With LDA, we obtain for magnesium-doped wurtzite ZnO (50% of cation sites) ((0001) film at +1% biaxial strain, one quasi-random Zn24Mg24O48 cell, uniform polarization reversal through the layered hexagonal structure) (remark: the same calculation in r2SCAN+rVV10 missed its lab check; real films switch at far lower fields) an intrinsic E_c from the steepest slope of the path (forward) of 16.8 MV/cm and an ideal coercive field from the steepest point of the switching energy profile, backward of 16.8 MV/cm.
With HSE06, we obtain for a Mg atom occupying a Sn lattice site (Mg_Sn) in tetragonal rutile stannic oxide (charge +1, spin 3/2, about Cs symmetry, nucleus: Sn with 6 O at 2.01 to 2.16 Å, 2.16 Å from the atom with the most spin, mean of 2 alike) (remark: a lower, rearranged state exists; the ground state is unsure; the isotropic part lacks core polarization) an A(¹¹⁹Sn) principal value (smallest in magnitude) of 45.7 MHz, a principal ¹¹⁹Sn hyperfine coupling constant of intermediate magnitude of 46.9 MHz and a tin-119 hyperfine tensor eigenvalue with the largest absolute value of 51.7 MHz.
With r2SCAN on HSE06 geometries, we obtain for interstitial Fe in β-Si3N4 (space group P63/m) (charge +2, spin 2, about Ci symmetry, nucleus: Si with 4 N at 1.72 to 1.78 Å, 3.47 Å from the atom with the most spin, mean of 2 alike, the 3rd highest in isotropic coupling's size of 3 such) (remark: the isotropic part lacks core polarization) an isotropic hyperfine interaction with the ²⁹Si nucleus of -0.06 MHz and a b(²⁹Si) (A∥ = a + 2b) of -0.34 MHz.
With r2SCAN, we obtain for an O vacancy with added N near the interface of amorphous HfO2 on amorphous InGa3Zn2O8 (5.8 Å into the amorphous HfO2 from interface 1) (remark: one site in one model; a lower structure may be missing; includes a wider rearrangement of the stack; not checked against measurements) a nitrogen binding energy (positive when bound, relative to the free atom) for a charge-conserving reaction at q = +2 of 1.98 eV, a dissociation energy for release of a free N atom, E_F = E_VBM of a-InGa3Zn2O8 of 4.80 eV, a binding energy of N relative to a free N atom (positive if bound), Fermi level at midgap of amorphous InGa3Zn2O8 of 3.09 eV and a binding energy with respect to atomic N (positive = exothermic binding) at E_F = E_C of amorphous InGa3Zn2O8 of 1.98 eV.
With r2SCAN+rVV10, we obtain for the reaction SiH(NMe2)3 → Si(NMe2)3* + H* (SiH(NMe2)3 = tris(dimethylamino)silane) at a full inhibitor layer of aniline (bound by aniline → C6H6N* + ½ H2; 2.0 per nm²) on W(110) (clean surface) (1.48 nm² cell) (remark: not checked against measurements) an energy of the transition state with respect to the separated reactants of -0.44 eV and a ΔE, separated reactants → adsorbed products of -0.90 eV.
Calculations on an isolated neutral C–In atom pair (lowest electronic state found, relative to the separate atoms) with scalar-relativistic ωB97M-V (remark: not checked against measurements) yield a V(r = 1.6 Å) of 1.544 eV, a V(r = 1.8 Å) of -1.403 eV and a V(r = 2 Å) of -2.524 eV.
Calculations on La on the Hf sublattice paired with a missing O atom at the 180° ferroelectric domain wall on (010) in polar orthorhombic (Pca2₁) HfO2 (with the tetragonal pattern kept and the polar layers in register, charge +1, defect at (0, 0, 0) and (-0.25, -0.25, -0.25) of the non-polar parent's cell, 3-fold O site, one defect per 53 Å² of wall) with HSE06 on r2SCAN+rVV10 geometries (remark: not checked against measurements; the defect's form is only metastable; uncorrected for its images' field, which can attract the wall; the defect changes its form as the wall passes) yield an absolute energy difference between the two domains of 0.271 eV.
With r2SCAN+rVV10//rev-vdW-DF2, we obtain for Mo(CO)(NO)* → Mo(NO)* + CO* on Mo(111) (remark: this method puts whole depositions too far uphill) a ΔE of reaction with adsorbates at infinite separation of 0.27 eV.
Calculations on the gas-phase ligand-exchange reaction WO2Cl2 + Zn(C2H5)2 → WO2(C2H5)Cl + Zn(C2H5)Cl with r2SCAN-D4//ωB97X-D3(BJ) (remark: not checked against measurements) yield a ΔH‡(298 K) relative to separated reactants on the singlet surface of -7.2 kJ/mol.
With optB88-vdW//r2SCAN+rVV10, we obtain for the reaction Hhfac → hfac* + H* (by O-H scission, opening one of the surface's Si-O bonds; Hhfac = hexafluoroacetylacetone (enol)) on methylated a-SiO2 slab modeling SiOCH, bearing 2.8 Si-CH3 groups and 1.4 OH groups per nm² (1.45 nm² cell) (remark: r2SCAN+rVV10 missed its lab check on barriers; one patch of a glass that a learned potential made; the slab may have a lower form) a reaction barrier from the adsorbed state of 1.68 eV and an energy of the transition state with respect to the separated reactants of 0.65 eV.
With r2SCAN, we obtain for cubic nickel monoaluminide (NiAl) (space group Pm-3m, no. 221) (under a constant hydrostatic pressure of 4 GPa, in tension along [111], other stresses relaxed, stress and strain counted from the hydrostatic state) (remark: past the first instability in r2SCAN) a ΔH at tensile strain ε = 15% of 173.6 meV per atom, a ΔH at tensile strain ε = 17.5% of 218.4 meV per atom, a ΔH at tensile strain ε = 20% of 264.1 meV per atom, a ΔH at tensile strain ε = 22.5% of 310.3 meV per atom, a ΔH at tensile strain ε = 25% of 356.4 meV per atom and a ΔH at tensile strain ε = 27.5% of 402.1 meV per atom.
With CCSD(T)//PBE0-D3(BJ), we obtain for the gas-phase reaction [BaH2]2 → 2 BaH2 (remark: not checked against measurements) a ΔH_diss at 298 K of 231.4 kJ/mol.
With PBEsol (partly with r2SCAN force constants) + T-matrix and Boltzmann transport, we obtain for the O vacancy in rhombohedral IGZO (ZnInGaO4) (space group R3m, no. 160) (ordered model, (1 Ga + 3 In)-coordinated O site, neutral, 1e20 defects/cm³, averaged over directions) (remark: the same calculation in r2SCAN missed its lab check; the real, disordered material conducts heat much less well; a lower structure may have been missed; this charge state may not be the stable one) a 200 K lattice thermal conductivity of 24.6 W m⁻¹ K⁻¹, a 400 K lattice thermal conductivity of 12.0 W m⁻¹ K⁻¹ and a 600 K lattice thermal conductivity of 8.07 W m⁻¹ K⁻¹.
With r2SCAN on PBEsol geometries, we obtain for randomly distributed substitutional Al on Mo sites in tetragonal dimolybdenum nitride (Mo2N) (space group I4_1/amd, no. 141) (3.1 per 100 lattice sites, or 5% of the Mo sites) (remark: the perfect host distorts too; even the perfect host changes shape in PBEsol, so it may not keep this structure) a Fermi-level DOS per atom of 0.54 states/(eV atom).
Calculations on an O vacancy with added N near the interface of orthorhombic Hf0.5Zr0.5O2(100) on amorphous SiO2 (0.3 Å into the orthorhombic Hf0.5Zr0.5O2 from interface 1) with HSE06 (remark: one site in one model) yield a total spin moment in charge state +1 of 0.00 μB, a closest-neighbor bond length of the N atom, to O, charge state +1 of 1.412 Å and a net atomic charge on the N atom from IAO population analysis, charge state +1 of -0.61 e.
With harmonic transition-state theory on r2SCAN+rVV10//rev-vdW-DF2, we obtain for the reaction Ru(cymene)(chd)* → Ru(cyclo[CH2CHCHCHCHCH])(cymene)* + H* on Ru(10-15) (chd: 1,3-cyclohexadiene, cymene: p-cymene) (remark: the same calculation in rev-vdW-DF2 missed its lab check on barriers) a lg(k_fwd/s⁻¹) at 200 °C of 13.0, a lg(k_fwd/s⁻¹) at 300 °C of 13.1, a lg(k_fwd/s⁻¹) at 400 °C of 13.1, a base-10 logarithm of the per-site reverse rate constant in s⁻¹ at 300 °C and unit coverages of 6.5 and a base-10 logarithm of the reactive sticking coefficient at 300 °C of 0.0.
With r2SCAN+rVV10, we obtain for (001)-oriented polar orthorhombic Hf0.5Zr0.5O2 (space group Pca2_1) between short-circuited tantalum-terminated TaN(111) electrodes (6 cation planes thick, ordered alloy, rock-salt TaN strained to fit the film, abrupt single-domain model, polarization counted from cubic fluorite) (remark: not checked against measurements; the film is so thin that its interfaces distort its middle; an electrode reconstructed) an out-of-plane polarization ratio P_mid-film/P_bulk of 115 %.
Calculations on a Cl atom (bonded to Ti, and to Hf of the surface; one of 3 alike) of intact adsorbed TiCl4 on bare monoclinic HfO2(-111) (coverage 0.76 per nm²) with r2SCAN+rVV10 yield a chlorine–titanium bond length of 2.39 Å, a bond length between adsorbate Cl and surface Hf of 2.73 Å and a height above the topmost non-hydrogen atom of the adsorbate-free surface of 1.8 Å.
With r2SCAN, we obtain for a Ge atom occupying a P lattice site (Ge_P) in zinc-blende aluminium phosphide (charge -1) a Ge off-centering distance d_off of 0.00 Å.
With rev-vdW-DF2, we obtain for the reaction SiBrCl2* → SiCl2* + Br* on Si-terminated NbSi2(10-12) a length of the breaking Si-Br bond in the transition state of 3.14 Å, a rigid-slab imaginary frequency at the first-order saddle point, given as a positive number of 52 cm⁻¹, a net adsorbate charge at the transition state from Bader analysis of -0.65 e and a ΔZPE‡ (forward) of -0.01 eV.
With DD-PBE0, we obtain for the Cl_O defect in a-In-Ga-Zn-O with a cation ratio of In:Ga:Zn = 1:1:2 (at an O site originally bonded to Zn at 1.94 Å, Zn at 2.00 Å, In at 2.12 Å, Ga at 2.14 Å, Fermi level at the conduction band minimum, against ½Cl2 and ½O2) (remark: a learned potential made the glass; not checked against measurements; one site in one model; includes a lasting rearrangement of the glass) an E_form, charge state -1 of 2.87 eV.
Calculations on an isolated neutral Na–Cs atom pair (lowest electronic state found, relative to the separate atoms) with scalar-relativistic Hartree-Fock (remark: not checked against measurements) yield a V(r = 0.2 Å) of 10585.7 eV, a V(r = 0.25 Å) of 6534.3 eV, a V(r = 0.3 Å) of 4354.0 eV, a V(r = 0.4 Å) of 2152.7 eV, a V(r = 0.45 Å) of 1559.9 eV and a V(r = 0.5 Å) of 1161.6 eV.
Calculations on gaseous Nb(NtBu)(OH)2 (name: (tert-butylimido)dihydroxoniobium) with binary-encounter-Bethe (BEB) theory on Hartree-Fock orbitals with an ωB97M-V threshold (remark: not checked against measurements; Hartree-Fock's electronic state may differ from DFT's) yield a total electron-impact ionization cross section Q_ion(50 eV) of 18.8 Å², a total electron-impact ionization cross section Q_ion(70 eV) of 20.3 Å², a total electron-impact ionization cross section Q_ion(100 eV) of 20.1 Å², a total electron-impact ionization cross section Q_ion(200 eV) of 16.3 Å², a total electron-impact ionization cross section Q_ion(500 eV) of 9.78 Å² and a total electron-impact ionization cross section Q_ion(1000 eV) of 5.98 Å².
Calculations on an O atom (bonded to 1 In, 2 Ga and 1 Zn; 2.46 Å from the defect) at an O vacancy holding one H (charge +1; as H on metal; the missing O was bonded to 2 In, 1 Ga and 1 Zn; nearest metals In at 1.8 Å, Zn at 2.2 Å, Ga at 2.2 Å, In at 2.5 Å and Zn at 3.4 Å) in amorphous multicomponent oxide with In, Ga and Zn cations in a mole ratio of 1:3:6 with r2SCAN (remark: such values missed their lab check; a learned potential made the glass; includes a lasting rearrangement of the glass; the sign means little, as η is near 1) yield a NQCC C_Q for ¹⁷O of 2.77 MHz and an EFG asymmetry parameter η of 0.90.